Computed values

| formula | system | method | remark | NQCC C_Q for ¹⁷O [MHz] |
|---|---|---|---|---|
| amorphous InGaZnO4 | O atom (bonded to 2 In and 1 Ga; 3.04 Å from the defect) at an O vacancy (charge 0; the missing O was bonded to 2 Ga and 1 Zn; nearest metals Ga at 1.4 Å, Ga at 1.5 Å, Zn at 2.8 Å, In at 2.9 Å and In at 3.4 Å) | HSE06 on r2SCAN geometries | such values missed their lab check; a learned potential made the glass; includes a lasting rearrangement of the glass | -5.29 |